First-principles data

Task: estimate the DFT-PBEsol result for diffusion of the O interstitial or interstitialcy along the (10-12) twin boundary in WC-type TaN (remark: not checked against measurements).
Answer: segregation energy from the same defect in bulk TaN (negative if bound) -3.38 eV